Calculated properties

| compound | space group | system | functional | result |
|---|---|---|---|---|
| BaNi2Fe2N4 | Pm | - | DFT (r2SCAN) | volume 12.9 Å³ per atom |
| Sr2Sc2O5 | Pmma | no spin | DFT (r2SCAN) | calculated least direct gap 2.49 eV |
| Fe4Ge3O12 | P1 | - | r2SCAN+U, by a search for non-collinear orders | net moment with spins free to turn 0.00 μB per formula unit |
| Ru3Te5 | C2/c | - | r2SCAN+rVV10 | density 8.96 g/cm³; energy above competing phases 135 meV/atom; cohesive energy 4.33 eV/atom |